[GGA-PBEsol] MgTa2O6 (space group C2/m) (remark: doubtful): electron effective mass = 1.49 electron masses
[r²SCAN] BaIn2O4 (space group P2_1/m): electron effective mass = 0.34 electron masses
[r²SCAN] ZnCd4S2Se3 (space group R3m): electron effective mass = 0.12 electron masses
[TASK] ZrSn2S2Se4 (space group P3m1): electron effective mass = 0.52 electron masses
[r²SCAN] HIrS2 (space group P3m1): electron effective mass = 0.46 electron masses
[r²SCAN] LaSc2LuO6 (space group P3m1): electron effective mass = 1.15 electron masses
[GGA-PBEsol] LaPbO2Cl (space group I4mm): electron effective mass = 0.49 electron masses
[optPBE-vdW] Mg2ScAl3O8 (space group Cm): electron effective mass = 1.37 electron masses
[GGA-PBEsol] PbGa2Te4 (space group Cccm): electron effective mass = 0.24 electron masses
[r²SCAN] Hf2GeN4 (space group I-42d): electron effective mass = 0.55 electron masses
[TASK] AlNbO4 (space group I-4m2) (remark: doubtful): electron effective mass = 0.60 electron masses
[HSE] AgCuCdGeSeS3 (space group P1): electron effective mass = 0.16 electron masses
[r²SCAN] CdGaSbSe (space group R3m): electron effective mass = 0.05 electron masses
[HSE06+D3(BJ)] Ti2Sn3S10 (space group P-3m1): electron effective mass = 0.80 electron masses
[HSE] AsVO4 (space group I4_1/amd): electron effective mass = 0.80 electron masses
[GGA-PBEsol] Al4PAsSb2 (space group Cm): electron effective mass = 0.13 electron masses
[PBEsol+D3(BJ)] ordered Ga0.4Al0.6N (space group Imm2): electron effective mass = 0.25 electron masses
[EV93] Li2CdGeSe2Te2 (space group Fmm2): electron effective mass = 0.31 electron masses
[LDA] CsHg2InSe4 (space group I222): electron effective mass = 0.22 electron masses
[r²SCAN] Pb3Mg2S5 (space group R-3m): electron effective mass = 0.34 electron masses
[SG4] Na2LiZr3Rh3Sn3 (space group Imm2) (remark: doubtful): electron effective mass = 1.85 electron masses
[GGA-PBEsol] LaRhTe (space group F-43m): electron effective mass = 0.31 electron masses
[r²SCAN] CdSnGeZnSe4 (space group Pm): electron effective mass = 0.29 electron masses
[r2SCAN+SOC] Na2SrSnBr6 (space group R3) (remark: doubtful): electron effective mass = 1.53 electron masses